crystal & system & functional & remark & result \\
\hline
the transition state of the gas-phase ligand exchange SiH2I2 + TiCl4 → SiHClI2 + TiHCl3 & singlet path & ωB97X-D3(BJ) & - & imaginary frequency magnitude 60 1/cm; r(Si–Ti) for the extra bond linking the two reactants 3.05 Å; bond order (Mayer) of the additional Si···Ti bonding interaction between the reactants 0.21; net charge of the first reactant fragment from Hirshfeld population analysis -0.05 e \\
activated complex through which H2O oxidatively adds to IrCl3 in the gas phase to yield IrH(OH)Cl3 & triplet path & ωB97X-D3(BJ) & - & imaginary frequency magnitude 1238 1/cm; net charge of the first reactant fragment from Hirshfeld population analysis -0.07 e; sum of atomic spin populations over the first reactant 1.80 \\
transition state of the gas-phase silylation Pt(CH3)2(cod) + SiHCl3 → Pt(SiCl3)(CH3)(cod) + CH4 & singlet path, step 1 of 2; cod: 1,5-cyclooctadiene & ωB97X-D3(BJ) & - & imaginary frequency magnitude 121 1/cm; r(Pt–H) for the extra bond linking the two reactants 1.81 Å; bond order (Mayer) of the additional Pt···H bonding interaction between the reactants 0.19; net charge of the first reactant fragment from Hirshfeld population analysis 0.07 e \\
activated complex through which Hf(CH3O)4 and SiH2Cl2 exchange ligands in the gas phase to form Hf(CH3O)3Cl and SiH2ClOCH3 & singlet path, step 2 of 2 & ωB97X-D3(BJ) & - & imaginary frequency magnitude 117 1/cm; net charge of the first reactant fragment from Hirshfeld population analysis 0.12 e \\
gas-phase TS for protolytic formation of SiBr(NH2)3 from SiBr2(NH2)2 and NH3 with release of HBr & singlet path & ωB97X-D3(BJ) & - & imaginary frequency magnitude 151 1/cm; net charge of the first reactant fragment from Hirshfeld population analysis -0.14 e \\
activated complex through which SiF(CH3)3 and Al(CH3)3 exchange ligands in the gas phase to form Si(CH3)4 and Al(CH3)2F & singlet path & ωB97X-D3(BJ) & - & imaginary frequency magnitude 251 1/cm; net charge of the first reactant fragment from Hirshfeld population analysis 0.06 e \\
transition state for the gas-phase abstraction reaction Nb(CH3)3Cl2 + Cl → Nb(CH2)(CH3)2Cl2 + HCl & doublet path & ωB97X-D3(BJ) & - & imaginary frequency magnitude 1017 1/cm; r(Nb–Cl) for the extra bond linking the two reactants 3.47 Å; bond order (Mayer) of the additional Nb···Cl bonding interaction between the reactants 0.16; net charge of the first reactant fragment from Hirshfeld population analysis 0.16 e; sum of atomic spin populations over the first reactant 0.64 \\
gas-phase TS for protolytic formation of Si(CH3)3(SCH3) from SiH(CH3)3 and CH3SH with release of H2 & singlet path & ωB97X-D3(BJ) & - & imaginary frequency magnitude 1091 1/cm; r(Si–H) for the extra bond linking the two reactants 1.87 Å; bond order (Mayer) of the additional Si···H bonding interaction between the reactants 0.19; net charge of the first reactant fragment from Hirshfeld population analysis 0.12 e \\
the first transition state in the aqueous cleavage of the Zn-O bond of Zn(OH)(H2O)2-OSn(OH)3 (a cluster model of an oxide of In, Ga, Zn or Sn, such as IGZO or ITO) by HF with H3O⁺ & 3 further explicit waters, etchant at 1 mol/L, its parts already together, a path on which the metal first binds the new group; at this point: Zn-F forms & B3LYP-D4/C-PCM & - & imaginary frequency magnitude 91 1/cm; entering group–reaction centre–leaving group angle 84 ° \\
transition state of the gas-phase oxidative addition Ir(hfac)(CO) + N2H4 → Ir(hfac)(NH2)2(CO) & singlet path; hfac: hexafluoroacetylacetonate & ωB97X-D3(BJ) & spin-contaminated & imaginary frequency magnitude 1250 1/cm; net charge of the first reactant fragment from Hirshfeld population analysis -0.14 e; absolute value of the total spin population summed over the first reactant's atoms 0.41 \\
the transition state of the gas-phase protolysis TaH2Cl3 + H2 → TaH3Cl2 + HCl & singlet path & ωB97X-D3(BJ) & - & imaginary frequency magnitude 298 1/cm; net charge of the first reactant fragment from Hirshfeld population analysis -0.02 e \\
the transition state of the gas-phase protolysis SiH(N(CH3)2)3 + HI → SiI(N(CH3)2)3 + H2 & singlet path & ωB97X-D3(BJ) & - & imaginary frequency magnitude 493 1/cm; r(Si–H) for the extra bond linking the two reactants 1.85 Å; bond order (Mayer) of the additional Si···H bonding interaction between the reactants 0.16; net charge of the first reactant fragment from Hirshfeld population analysis 0.34 e \\
TS2 for In–O bond cleavage in InF2(H2O)-OIn(OH)2(H2O) (In2O3 cluster model) by aqueous HF2⁻ & 3 further explicit waters, etchant at 1 mol/L, a path on which the metal first binds the new group; at this point: In-F forms & B3LYP-D4/C-PCM & - & imaginary frequency magnitude 88 1/cm; entering group–reaction centre–leaving group angle 75 ° \\
activated complex through which W(CH3)6 and GeH4 exchange ligands in the gas phase to form WH(CH3)5 and GeH3CH3 & singlet path & ωB97X-D3(BJ) & - & imaginary frequency magnitude 215 1/cm; r(W–Ge) for the extra bond linking the two reactants 2.99 Å; bond order (Mayer) of the additional W···Ge bonding interaction between the reactants 0.28; net charge of the first reactant fragment from Hirshfeld population analysis -0.01 e \\